First-principles data

1. (101) PtRu2Ti3 surface (space group #123), d_slab = 11.7 Å: vdW-DF3-opt1 calculated band gap 0.0 eV
2. InTaO4 (space group Cmmm), (100) surface, 16.9 Å film: OFR2 calculated band gap 0.7 eV
3. (101) BaPRu surface (space group #129), d_slab = 11.2 Å: DFT (r2SCAN) calculated band gap 0.0 eV
4. Ga2GeO5 (space group #63): HISS calculated band gap 5.7 eV
5. NbRhCoGa (space group F-43m), (110) surface, 8.6 Å film: BEEF-vdW calculated band gap 0.0 eV
6. HI2Rb (space group #140): GW (G₀W₀@PBE) calculated band gap 5.6 eV
7. (100) Cd2HgTe3 surface (space group #31), d_slab = 6.9 Å: HISS calculated band gap 2.2 eV
8. TiSiO4 (space group P63mc): HSE12 calculated band gap 6.5 eV
9. (11-20) CdK2P2Rb2 surface (space group #166), d_slab = 11.6 Å: SG4 calculated band gap 0.6 eV
10. CaH3Rb (space group #221): DFT (LDA) calculated band gap 2.9 eV
11. Ge4Ni3TlY2 (space group #115): hybrid DFT (HSE06) calculated band gap 0.0 eV
12. (010) ordered AlAs0.4Sb0.6 surface (space group #8), d_slab = 8.4 Å: hybrid DFT (HSE06) calculated band gap 1.4 eV